Computed values

## gaseous Mo(SiH3)F5, name: pentafluoro(silyl)molybdenum
CCSD(T)//ωB97X-D3(BJ) results
remark: not checked against measurements
ionisation energy (vertical): 10.75 eV
adiabatic IP (cation undergoes rearrangement): 6.73 eV
vertical electron affinity: 2.85 eV
adiabatic electron affinity (AEA): 3.63 eV
VDE of the anion: 4.27 eV

## θ-Al2O3 [C2/m], Ga on Al's site next to a vacancy of Al, charge -2, spin 1/2, on the Al site with 4 O at a mean 1.77 Å and the Al site with 4 O at a mean 1.77 Å, about C1 symmetry, nucleus: Al with 6 O at 1.81 to 2.09 Å, part of the defect, 6.33 Å from the atom with the most spin
r2SCAN on HSE06 geometries results
quadrupole coupling constant CQ(²⁷Al): -11.0 MHz
Voronoi atomic spin population ρ: 0.000 electrons

## 2-atom W nanocluster on adsorbate-free beta-Si3N4(0001), minimum-energy configuration found, non-reacted with the surface
r2SCAN+rVV10 results
remark: this method missed its lab check; the intact adatom is only metastable; rests on an intact structure that is metastable against reacting with the surface; the surface is metastable, as it has a lower form; the flat form isn't level
island binding energy per atom with respect to well-separated adatoms (> 0 if bound): 0.00 eV
binding energy of one atom to the rest of the adsorbed cluster, relative to an isolated adatom (positive if bound): 0.01 eV

## α-quartz SiO2 [P3221], F on O's site next to interstitial H, net spin 0 μB at charge +2 and 1 μB at charge +1, in a metastable form at charge +1
HSE06 results
remark: one charge is never the lowest (negative U); the pair isn't bound at some charges
ε(+2/+1) − Ev: 4.84 eV
Ec − ε(+2/+1): 2.99 eV

## amorphous In-Ga-Zn oxide (In:Ga:Zn = 1:1:2), O atom (bonded to 1 In, 1 Ga and 1 Zn at 1.81 to 2.02 Å), defect-free, quenched sample 8
r2SCAN results
remark: such values missed their lab check; a learned potential made the glass
¹⁷O NMR quadrupolar coupling parameter C_Q: 5.34 MHz
electric-field-gradient (EFG) asymmetry η: 0.70

## ferroelectric o-phase (Pca21) Hf0.5Zr0.5O2 (001) layer between two grounded N-terminated TiN (111) contacts, 8 cation planes thick, ordered alloy, rock-salt TiN strained to fit the film, abrupt single-domain model, polarization counted from cubic fluorite, with 1 O added for each outermost cation at its top interface, at the bottom electrode
r2SCAN+rVV10 results
remark: this method missed its lab check; an electrode reconstructed; sensitive to spin; includes any change in the interface's bonding
ΔφBn on switching P from pointing toward the electrode to pointing away from it: -2.24 eV
effective screening length of the metal–ferroelectric interface: -0.170 Å

## bare Ag(111), ordered monolayer of the carboxylic acid C7H6O2 (R-COOH → RCOO* + ½ H2, R = phenyl), 4.63 molecules per nm², 2 per cell
r2SCAN+rVV10 on rev-vdW-DF2 geometries results
remark: not checked against measurements
per-molecule reaction energy ΔEr (from the uncoated surface and gaseous reactant, ΔEr < 0 favorable): -0.92 eV
work function of the unfunctionalized surface: 4.53 eV

## 4H-SiC [No. 186], F–B defect pair (F_i–B_Si), 4H polytype, charge -1, spin 1/2, on the quasi-cubic site of Si, about C1 symmetry, nucleus: Si with 4 C at 1.80 to 1.91 Å, 1.8 Å from the atom with the most spin
PBEsol on HSE06 geometries results
remark: this charge is never the stable one; the isotropic part lacks core polarization
A_iso(²⁹Si): -16.1 MHz
anisotropic HF interaction constant b for ²⁹Si (defined by A∥ = a + 2b): -2.57 MHz

## CHCC(CH)O on Ir(100)
rev-vdW-DF2 results
remark: this method missed its lab check
formation energy w.r.t. CH4(g) + H2O(g) + H2(g): 3.83 eV

## polar orthorhombic HfO2 (space group Pca2_1) with 12.5% of the cations replaced by Y and 6.25% by Mo, fully relaxed, single Hf26Y4Mo2O64 SQS
HSE06 results
remark: not checked against measurements
lattice parameter a: 5.300 Å
unit-cell edge b: 5.070 Å
cell length c: 5.093 Å

## bixbyite In2O3 [Ia-3], Ga on In's site next to a vacancy of In, on the In site with 6 O neighbours at a mean 2.19 Å and the In site with 6 O neighbours at a mean 2.19 Å, net spin 3 μB at charge +2 and 2 μB at charge +1
r2SCAN results
remark: the same atoms are lower as another defect; this method missed its lab check
ε(+2/+1) − Ev: 0.18 eV
Ec − ε(+2/+1): 1.49 eV

## reaction Ru(EtCp)(dmpd)* → Ru(EtCp)* + dmpd* on Ru(10-15) precovered with 1.2 dmpd per nm², 1.69 nm² cell, dmpd: 2,4-dimethylpentadienyl
r2SCAN+rVV10//rev-vdW-DF2 results
remark: the same calculation in rev-vdW-DF2 missed its lab check on clean surfaces' barriers; the clean surface was searched harder than the layer
transition-state energy relative to that on the clean surface, both referenced to the gas phase: 1.94 eV